Simulation summary

Q: What does DFT (r2SCAN) give for Au₄Y₃LaGe₄ in C2/m?
A: The average distance from La to its 12 nearest neighbors is 3.261 Å and the average distance from Y to its 12 nearest neighbors is 3.200 Å.